DFT results

Task: estimate the r²SCAN+rVV10 result for polar orthorhombic (Pca21) Hf0.5Zr0.5O2 with Ce on 6.25% of the cation sites ((001) film at 0% biaxial strain, one quasi-random Hf15Zr15Ce2O64 cell).
Answer: Q_Bader(Ce), mean 2.41 e, Q_Bader(Hf), mean 2.73 e, Q_Bader(Zr), mean 2.69 e and Q_Bader(O), mean -1.35 e